PtPd2Se3 (#135) by DFT (r2SCAN) → bulk modulus 109 GPa
In2S3 (#60) by PBEsol, with faces that a learned potential relaxed and DFT didn't → formation energy of a 5 nm particle, from slabs that a learned potential relaxed and DFT didn't -0.458 eV per atom
Al7Ga6MoSb6As7N (#146) by hybrid DFT (HSE06) → theoretical least direct gap 0.79 eV
TlCu31O48 (R3) by r²SCAN+U → volume 10 Å³ per atom
Pt9Rh3Y4 (#166) by DFT (r2SCAN) → formation energy -0.9 eV per atom
TlGaO2 (P-1) by hybrid DFT (HSE06) → theoretical least direct gap 2.05 eV, theoretical band gap with spin-orbit coupling 1.31 eV
Al3AsS3 (#36) by r²SCAN+rVV10 → density 2.70 g/cm³, energy above competing phases 35 meV/atom, cohesive energy 4.40 eV/atom
W6NiLa6CaBa6LiO36 (#1) by r²SCAN+U+rVV10 → formation energy -3.0 eV per atom